Simulation summary

r²SCAN ΔSCF on r²SCAN+rVV10 geometries run on silylated SiO2 (α-cristobalite, (101) face) with 2.4 –OSi(CH₃)₃ and 2.4 residual OH per nm², N atom (in a molecule with no bond to the surface; bonded to H and 2 C) of intact adsorbed imidazole, coverage 0.61 per nm² (remark: its lab check passed, but had no case like this; one of several forms of this termination) finished: N 1s core-level binding energy (CLBE, from the surface's pre-adsorption vacuum level, aligned to one measured peak) = 406.00 eV
r²SCAN ΔSCF on r²SCAN+rVV10 geometries run on hydroxylated monoclinic ZrO2(-111) surface (4.5 bridging OH/nm²), N atom (in C6H17HfN2O; bonded to 2 C and Hf) of the adsorbed product of the step O-Hf(NEtMe)3* + H2O → O-Hf(NEtMe)2(OH)* + HNEtMe (earlier: Hf(NEtMe)4 binds at O-H and loses NEtMe as HNEtMe), coverage 0.75 per nm² (remark: its lab check passed, but had no case like this; the product may have lower forms) finished: N 1s core-level binding energy (CLBE, from the surface's pre-adsorption vacuum level, aligned to one measured peak) = 402.22 eV
PBEsol ΔSCF on r²SCAN+rVV10 geometries run on bare (110)-oriented tungsten surface, N atom (bonded to 2 C and Sn; one of 2 alike) of intact adsorbed Sn(NMe2)4, coverage 0.88 per nm² (remark: its lab check passed, but had no case like this; at best metastable, as a reacted form is lower) finished: BE(N 1s) relative to the Fermi edge with single-line experimental calibration = 397.73 eV
r²SCAN ΔSCF run on amorphous HfO2 capacitor with TaN(001) electrodes and 4.8 excess O atoms per nm², N atom (bonded to 5 Ta at 2.10 to 2.23 Å; 3.1 Å from the defect's centre; in the electrode's outer plane) at Si on Hf's site (3.0 Å into the amorphous HfO2 from the electrode's outer plane) in a stack (remark: atoms' shifts narrowly missed their lab check; one small model of the interface; the stack has a lower, rebuilt form; includes a wider rearrangement of the stack) finished: N 1s CEBE (zero at EF, scale calibrated to one measured line) = 397.69 eV, N 1s core-level shift (CLS) referenced to the mean binding energy within the electrode in the absence of the defect = -0.33 eV
r²SCAN ΔSCF on r²SCAN+rVV10 geometries run on clean m-HfO2(001), N atom (in C10H30N5Ta; bonded to 2 C and Ta; one of 3 alike) of reacted Ta(NMe2)5 (split into C8H24N4Ta (on Hf and O) and C2H6N (on Hf)), coverage 0.95 per nm² (remark: its lab check passed, but had no case like this; the surface is metastable, as it has a lower form; includes a rearrangement of the slab; other products may be lower) finished: N 1s core-level binding energy (CLBE, from the surface's pre-adsorption vacuum level, aligned to one measured peak) = 403.37 eV
r²SCAN ΔSCF on r²SCAN+rVV10 geometries run on amorphous Ta2O5 with 4.7 OH per nm², N atom (bonded to 2 C, and to Ta of the surface) of intact adsorbed pyridine, coverage 0.79 per nm² (remark: its lab check passed, but had no case like this; one small patch, and a learned potential made the glass; the surface is metastable, as it has a lower form) finished: N 1s core-level binding energy (CLBE, from the surface's pre-adsorption vacuum level, aligned to one measured peak) = 404.38 eV
r²SCAN ΔSCF on r²SCAN+rVV10 geometries run on (0001) surface of β-Si3N4 with NH2 and NH coverages of 6.0 and 6.0 nm⁻², surface N atom (bonded to 2 H and Si, and to Ti of the adsorbate; donating an H bond to Cl, donating an H bond to N; level with the adsorbate-free surface's top heavy atom) beside the adsorbed product of the step Hf-N-H* + TiCl4 → Hf-N-TiCl3* + HCl (earlier: HfCl4 binds at N-H and loses Cl as HCl, then NH3 replaces the grafted group's Cl with NH2, releasing HCl (three times)), coverage 0.67 per nm² (remark: its lab check passed, but had no case like this; the product may have lower forms) finished: N 1s core-level binding energy (CLBE, from the surface's pre-adsorption vacuum level, aligned to one measured peak) = 401.68 eV, binding energy offset of the nitrogen 1s photoemission peak from the substrate's own peak = 1.26 eV, initial-state component of the N 1s binding energy shift with respect to the substrate line = 0.86 eV, final-state contribution to the N 1s core-level shift relative to the substrate peak = 0.40 eV
r²SCAN ΔSCF on r²SCAN+rVV10 geometries run on AlN(10-10), with one NH2 on each top Al and one H on each top N, N atom (bonded to 2 C and Hf; accepting an H bond from N; one of 3 alike) of intact adsorbed Hf(NMe2)4, coverage 1.08 per nm² (remark: its lab check passed, but had no case like this) finished: N 1s core-level binding energy (CLBE, from the surface's pre-adsorption vacuum level, aligned to one measured peak) = 401.52 eV, binding energy offset of the nitrogen 1s photoemission peak from the substrate's own peak = 0.66 eV, initial-state component of the N 1s binding energy shift with respect to the substrate line = 0.15 eV, final-state contribution to the N 1s core-level shift relative to the substrate peak = 0.51 eV
HSE06 ΔSCF run on SiO2/Si(001) structure after nitridation, N atom (bonded to 3 Si at 1.72 to 1.76 Å; 2.7 Å from the defect's centre; 0.3 Å into the amorphous SiO2 from the interface) at a regular Si-Si bond with added NH (charge 0; 0.8 Å into the Si from the interface) in a stack (remark: atoms' shifts narrowly missed their lab check; one small model of the interface) finished: Si-VBM-referenced N 1s binding energy Eb with single-line calibration to experiment = 397.03 eV
RPBE ΔSCF on r²SCAN+rVV10 geometries run on bare (0001)-oriented cobalt surface, N atom (bonded to 2 C and Si; one of 3 alike) of intact adsorbed SiH(NMe2)3, coverage 1.19 per nm² (remark: its lab check passed, but had no case like this; at best metastable, as a reacted form is lower; the hole is probably overscreened in this small cell) finished: BE(N 1s) relative to the Fermi edge with single-line experimental calibration = 398.92 eV
PBEsol ΔSCF on r²SCAN+rVV10 geometries run on bare, distorted (100) surface of cubic TaN, surface N atom (bonded to 5 Ta, and to W of the adsorbate; 0.5 Å below the adsorbate-free surface's top heavy atom) beside reacted W(NtBu)2(NMe2)2 (split into C10H24N3W (on N and Ta) and C2H6N (on Ta)), coverage 0.65 per nm² (remark: its lab check passed, but had no case like this; the thin slab distorts; the surface is metastable, as it has a lower form; the slab is probably too thin, so it may be 0.4 eV off; other products may be lower) finished: BE(N 1s) relative to the Fermi edge with single-line experimental calibration = 398.55 eV, binding energy offset of the nitrogen 1s photoemission peak from the substrate's own peak = -0.09 eV